formula; case; functional; ionization energy [eV]
layered antiperovskite I2Na4O; (100) face, 4.6 Å slab; DFT (PBEsol); 4.42